First-principles data

- all-amorphous HfO2-on-SiO2 stack, Si atom (bonded to 4 O at 1.58 to 1.71 Å; 2.3 Å from the defect's centre; 0.9 Å into the amorphous SiO2 from the interface) at interstitial H (charge +1; 1.7 Å into the amorphous SiO2 from the interface) in a stack: r2SCAN ΔSCF on HSE06 geometries (remark: atoms' shifts narrowly missed their lab check; one small model of the interface; the frozen core made Si's shifts 12% too large in test molecules) Si 2p core-electron binding energy shift (ΔCEBE), zeroed at the interior average of the amorphous SiO2 film without the defect -0.03 eV
- SiH4 adsorbed on Ru(0001) precovered with 1.9 acac per nm², 1.59 nm² cell, acac: acetylacetonate: r2SCAN+rVV10//rev-vdW-DF2 (remark: the same calculation in rev-vdW-DF2 missed its lab check on clean surfaces; an adsorbed state may be short-lived; it may split as it lands) adsorption energy E_ads (negative = bound) -0.86 eV
- gaseous XeF3, name: xenon trifluoride: ωB97X-D3(BJ) harmonic normal-mode frequency no. 1 of 6 counted from the lowest 84 cm^-1, harmonic normal-mode frequency no. 2 of 6 counted from the lowest 196 cm^-1, harmonic normal-mode frequency no. 3 of 6 counted from the lowest 222 cm^-1, harmonic normal-mode frequency no. 4 of 6 counted from the lowest 226 cm^-1, harmonic normal-mode frequency no. 5 of 6 counted from the lowest 563 cm^-1, harmonic normal-mode frequency no. 6 of 6 counted from the lowest 599 cm^-1
- a-Si3N4 with 4.3 NH2/nm² and 4.3 NH/nm², reaction [CH3O3S]* + Ru(tmm)(CO)3 → [CH3O3S]Ru(tmm)(CO)2* + CO (Ru(tmm)(CO)3 = tricarbonyl(trimethylenemethane)ruthenium) at a full inhibitor layer of methanesulfonic acid (bound by MeSO3H + NH2* → CH3SO3* + NH3; 3.4 per nm²), less one molecule per cell,, 1.16 nm² cell: HSE06-D3(BJ)//r2SCAN+rVV10 (remark: not checked against measurements; its edge-sharing tetrahedra may be unusually reactive; one patch of a glass that a learned potential made; the slab has a lower form) ΔE, separated reactants → adsorbed products 0.71 eV, overall energy change of reaction from isolated reactants to isolated products 0.91 eV
- beta-gallium oxide, N_O-H_i complex, charge 0, at a 3-fold site of O, Cs symmetry, local vibrational mode: the 3rd highest of 3, a bend or wag of H across its bond to N: RPBE at r2SCAN's lattice harmonic wavenumber 1179 cm^-1
- rutile SnO2(110) fluorinated to a coverage of 9.3 F atoms/nm², reaction SnCl3* + F* → Sn vacancy + SnFCl3(g) at a top Sn atom (originally bonded to 5 O and 1 F), 1.29 nm² cell: ωB97M-V//r2SCAN+rVV10 (remark: not checked against measurements; a state may be metastable; sensitive to the slab's thickness) etch product desorption energy 2.58 eV
- reaction Nb(CH3)* + H* → Nb* + CH4* on Si-terminated NbSi2(10-12): r2SCAN+rVV10//rev-vdW-DF2 (remark: the same calculation in rev-vdW-DF2 missed its lab check; the surface itself rearranges; the saddle is only one stage's, and another may be higher; DFT didn't follow the whole path) activation energy E_a (reference: reactants adsorbed separately) 0.97 eV
- polar orthorhombic (Pca21) HfO2 with Y on 12.5% of the cation sites and F on 6.25% of the anion sites, stress-free, one quasi-random Hf28Y4O60F4 cell, uniform polarization reversal with oxygen crossing the cation planes, through Pbcm: DFT (LDA) (remark: not checked against measurements) polarization switching barrier 153.7 meV per formula unit, energy of the polarization-reversed state with respect to the starting state, for a fixed dopant arrangement 10.3 meV per formula unit, spontaneous polarisation along c, taken as half the switched charge 63.6 μC cm⁻²
- surface reaction CH3C(CH2)CH2_ads → CH3C(CH)CH2_ads + H_ads on single-crystal Mo(110): harmonic transition-state theory on RPBE//rev-vdW-DF2 decadic logarithm of the forward rate coefficient in s⁻¹ at 200 °C 8.9, decadic logarithm of the forward rate coefficient in s⁻¹ at 300 °C 9.7, decadic logarithm of the forward rate coefficient in s⁻¹ at 400 °C 10.3, log10(k_rev/s⁻¹) at 300 °C, per site at unit coverages 5.7
- B at the Σ11 (113)[1-10] symmetric tilt grain boundary in fcc Rh, 1.19 solute atoms per nm²: DFT-r2SCAN (remark: this method missed its lab check) minimum segregation energy over all sites, relative to the most stable bulk Rh site (negative if bound) -0.84 eV
- cobalt disilicide (CoSi2) (space group #225), Co_i defect, in an open site, not as a dumbbell, lowest such form found: PBEsol + dilute-defect thermodynamics (remark: not checked against measurements) effective formation energy at 300 °C in the stoichiometric crystal 0.59 eV, Arrhenius formation energy at 300 °C in Co-rich material (0.2 at.% excess Co) 0.00 eV, Arrhenius formation energy at 300 °C in Si-rich material (0.2 at.% excess Si) 0.93 eV
- the gas-phase dissociative electron attachment e⁻ + RhOI → RhO⁻ + I: B2GP-PLYP-D3(BJ)//ωB97X-D3(BJ) (remark: not checked against measurements) thermochemical threshold at 0 K 0.96 eV
- (110) surface of tungsten, initially bare, with 4.7 hydrogen atoms added per square nanometer, recoil ejection of H from the surface, kick along the outward normal to the H atom, which has 3 H-W bonds to the surface and is outermost, 0.85 nm² cell at 0 K: r2SCAN molecular dynamics (remark: not checked against measurements) estimated outward translational energy of the desorbed H atom after a recoil of 3.329 eV 0.08 eV, estimated outward translational energy of the desorbed H atom after a recoil of 4.739 eV 1.53 eV
- Rh2Si (space group #62), (110) slab, outer planes as cut: Rh/Rh/Rh/Rh at depths of 0.0/0.4/0.6/1.0 Å, axes: 5.5 × 3.9 × 7.4 Å: r2SCAN+rVV10//rev-vdW-DF2 (remark: not checked against measurements) surface energy γ (at mid-range chemical potentials) 2.96 J/m²
- bare Ir(111), surface Ir atom (bonded to 9 Ir, and to Cl of the adsorbate; level with the adsorbate-free surface's top heavy atom; one of 3 alike) beside reacted SiMe3Cl (split into C3H9Si (on Ir) and Cl (on Ir)), coverage 0.98 per nm²: RPBE ΔSCF on r2SCAN+rVV10 geometries (remark: its lab check passed, but had no case like this; other products may be lower) Ir 4f7/2 binding energy (referenced to the Fermi level, calibrated to one measured line) 60.45 eV, ΔBE(Ir 4f7/2) vs. the substrate peak -0.36 eV
- bare (110) facet of InP, etch step NF3(g) → F (on 1 In) + NF2 (on 1 P) (NF3 breaking its N-F bond), 1.47 nm² cell: r2SCAN+rVV10 (remark: not checked against measurements) reaction barrier with respect to the adsorbed reactant 0.08 eV, saddle-point energy relative to the separated reactants -0.19 eV, transition-state energy relative to the final state, E_TS − E_FS 1.97 eV, overall barrier (largest rise from any state to a later one) 0.08 eV
- hydroxylated monoclinic HfO2(-111) surface (2.3 terminal OH/nm², 2.3 bridging OH/nm²), O atom (bonded to H and C; donating an H bond to O) of intact adsorbed acetic acid, coverage 0.76 per nm²: PBEsol ΔSCF on r2SCAN+rVV10 geometries (remark: its lab check passed, but had no case like this; at best metastable, as a reacted form is lower) O 1s XPS binding energy referred to the vacuum level of the surface before adsorption and calibrated to a single measured peak 538.22 eV, ΔBE(O 1s) vs. the substrate peak 2.87 eV
- the gas-phase dissociative electron attachment e⁻ + PtOF → PtO + F⁻: PBE0-D3(BJ)//ωB97X-D3(BJ) (remark: not checked against measurements; a ground state's spin is unsure) thermochemical threshold at 0 K 0.68 eV
- polar orthorhombic (Pca21) Hf0.5Zr0.5O2 with Ce on 6.25% of the cation sites, (111) film at +2% biaxial strain, one quasi-random Hf15Zr15Ce2O64 cell, uniform polarization reversal with the polar and spacer layers swapping roles: DFT-PBEsol (remark: the same calculation in r2SCAN+rVV10 missed its lab check; another path to the same state is lower; real films switch at far lower fields) intrinsic coercive field from the maximum slope of the switching path, forward 13.2 MV/cm, intrinsic coercive field from the maximum slope of the switching path, backward 13.1 MV/cm
- gaseous IrCp(CO)(NH3), name: ammine(carbonyl)(cyclopentadienyl)iridium: binary-encounter-Bethe (BEB) theory on Hartree-Fock orbitals with an ωB97M-V threshold (remark: not checked against measurements; Hartree-Fock's electronic state may differ from DFT's) total EI cross section (50 eV) 22.3 Å², total EI cross section (70 eV) 23.5 Å², total EI cross section (100 eV) 23.0 Å², total EI cross section (200 eV) 18.5 Å², total EI cross section (500 eV) 11.0 Å², total EI cross section (1000 eV) 6.69 Å²
- ordered Hf0.5Zr0.5O2 (space group #7), N_O defect, polar orthorhombic phase, Hf and Zr in alternate (001) planes, charge +3, on the O site with 2 Zr at 2.04 to 2.16 Å and 1 Hf at 2.13 Å, atom: N with 2 O at 1.45 to 1.46 Å, 1 Zr at 2.18 Å and 2 Hf at 2.19 to 2.78 Å, part of the defect: PBEsol ΔSCF on r2SCAN geometries (remark: such values missed their lab check) N 1s binding energy minus that of nitrogen substituting for oxygen in charge state -1 5.99 eV
- V_O in a-Ga-Zn-O (Ga:Zn = 1:5), mean over samples, Fermi level at the conduction band minimum, against ½O2: HISS (remark: a learned potential made the glass; not checked against measurements) formation energy at the most stable site in charge state +2 3.80 eV, formation energy at the most stable site in charge state 0 3.05 eV
- a single Cu adatom on Cu(111) with Sb in a quarter of its top layer: DFT-PBEsol (remark: the same calculation in r2SCAN+rVV10 missed its lab check on metal adatoms; the added element's arrangement is assumed) adsorption energy referenced to the isolated gas-phase atom (negative if bound) -2.762 eV
- a free-standing (011) film of 8 cation layers cut from polar orthorhombic (Pca21) ZrO2, polar axis c, with 4 H2O taken up on each face and 1 × (H⁺ taken off on the positive face and H⁺ added on the negative face) per 38 Å² cell: r2SCAN on r2SCAN+rVV10 geometries (remark: not checked against measurements) surface energy γ (mean of both faces, relative to the crystal and free H2O at 0 K) -0.43 J/m², energy measured from the monoclinic (P21/c) bulk and a reservoir of free H2O at 0 K -78.6 meV per cation, energy of the parent bulk crystal relative to the bulk monoclinic (P21/c) phase 50.0 meV per cation